Computed values

At the PBEsol level, Ir6ZrHfB (F-43m, #216) ((001) plane strained biaxially by +1.5%) shows a DOS near E_F (about ±0.2 eV) of 0.391 states/eV per atom, an energy relative to the unstrained structure of 9.856 meV per atom and an average in-plane stress (σ_xx + σ_yy)/2 (tensile > 0) of 7.408 GPa.
At the BLYP level, Zr4N3 (Cmmm, #65) shows a DOS near E_F (about ±0.2 eV) of 0.429 states/eV per atom.
At the r2SCAN level, Tm2PdPtAs2 (P-4m2) (remark: doubtful: the average over energy may be far from the value at the Fermi level itself, and can even change the other way) shows a DOS near E_F (about ±0.2 eV) of 1.048 states/eV per atom.
At the LAK level, PdPt7 (Fm-3m, #225) ((001) plane strained biaxially by +2.25%) shows a DOS near E_F (about ±0.2 eV) of 1.815 states/eV per atom.
At the OFR2 level, Zr4NiSi4 (C2/m) shows a DOS near E_F (about ±0.2 eV) of 0.558 states/eV per atom.
At the optB88-vdW level, NiRh2Ge3 (P-3m1) shows a DOS near E_F (about ±0.2 eV) of 0.534 states/eV per atom.
At the MS2 level, AuHfSi2 (P4/nmm, #129) shows a DOS near E_F (about ±0.2 eV) of 0.398 states/eV per atom.
According to HSE03, Pd7Ta (Fm-3m, #225) has a DOS near E_F (about ±0.2 eV) of 0.400 states/eV per atom.
At the r2SCAN level, Mo5Ta2 (C2/m, #12) shows a DOS near E_F (about ±0.2 eV) of 0.465 states/eV per atom.
At the BLYP level, Sn4Ir4MgLi (Pmm2, #25) ((001) plane strained biaxially by +1.5%) shows a DOS near E_F (about ±0.2 eV) of 0.449 states/eV per atom.
According to r2SCAN, Rh4TiMg3 (P4/mmm, #123) (+3.6% [001] uniaxial strain, lateral dimensions fixed) has a DOS near E_F (about ±0.2 eV) of 0.375 states/eV per atom and a tension-positive uniaxial stress of 7.077 GPa.
At the PBEsol level, MoCrNb4B4 (P4/m, #83) shows a DOS near E_F (about ±0.2 eV) of 0.334 states/eV per atom, a G_Hill of 199.1 GPa, an E_VRH of 482.2 GPa, a C11 of 548.9 GPa, a C12 of 129.6 GPa and a C13 of 161.0 GPa.
According to r2SCAN, AgFe8 (I4/mmm, #139) has a DOS near E_F (about ±0.2 eV) of 0.636 states/eV per atom, a spin polarisation in the vicinity of the Fermi level of -60.15 % and a largest local spin magnetic moment μ_spin of 2.740 μ_B.
According to HSE06, PtS2F2 (C2/m, #12) has a DOS near E_F (about ±0.2 eV) of 0.269 states/eV per atom.
At the r2SCAN level, Al3Mg (I4/mmm, #139) (cell parameters taken from VAl3) shows a DOS near E_F (about ±0.2 eV) of 0.327 states/eV per atom, a mean Fermi velocity ⟨v_F⟩ of 13.26 10⁵ m/s, a G_Hill of 70.93 GPa, an E_VRH of 183.8 GPa, a C11 of 226.4 GPa and a C12 of 149.8 GPa.
At the PBEsol level, AlAgYLa (P4mm, #99) shows a DOS near E_F (about ±0.2 eV) of 0.750 states/eV per atom and a mean Fermi velocity ⟨v_F⟩ of 3.023 10⁵ m/s.
At the HSE06 level, RhAgSi2 (P21/m, #11) (remark: doubtful) shows a DOS near E_F (about ±0.2 eV) of 0.198 states/eV per atom.
According to HSE12s, Al5Cu2Ni2Rh (P4mm, #99) ((001) plane strained biaxially by -1%) has a DOS near E_F (about ±0.2 eV) of 0.227 states/eV per atom.
According to rev-vdW-DF2, TaS2 (tantalum disulphide) (R-3m, #166) ([11-20]–[0001] shear strain: +2.25%) has a DOS near E_F (about ±0.2 eV) of 0.504 states/eV per atom, a mean Fermi velocity ⟨v_F⟩ of 5.196 10⁵ m/s, an energy relative to the unstrained structure of 0.275 meV per atom and a shear stress σ_s of 0.188 GPa.
According to mBEEF, MoTa2Ge2Si4 (C2, #5) (pressurized to 6 GPa) has a DOS near E_F (about ±0.2 eV) of 0.307 states/eV per atom.
According to LDA, Mg7Zn (P-6m2) (+0.5% uniaxial strain along [1-100]) (remark: doubtful) has a DOS near E_F (about ±0.2 eV) of 0.296 states/eV per atom.
According to BLYP+U+SOC, SrMg2La (Fm-3m) has a DOS near E_F (about ±0.2 eV) of 1.062 states/eV per atom.
At the r2SCAN level, Mn5Ge (P-62m) shows a DOS near E_F (about ±0.2 eV) of 0.749 states/eV per atom.
At the r2SCAN level, Ga5Cu2Ag (Cm, #8) (cell parameters taken from AgCu2Al5) shows a DOS near E_F (about ±0.2 eV) of 0.289 states/eV per atom.